Simulation summary

[r²SCAN+rVV10] one Pd adatom on a single-layer h-BN sheet: shortest interatomic distance to B at the top of the lowest hopping barrier = 2.18 Å, adatom height at the transition state of the easiest hop, relative to the clean surface's outermost atom = 2.18 Å, QTAIM (Bader) charge at the saddle point of the lowest-barrier hop = 0.06 e, unsigned Hirshfeld spin moment of the adatom in the transition state for the easiest hop = 0.00 μ_B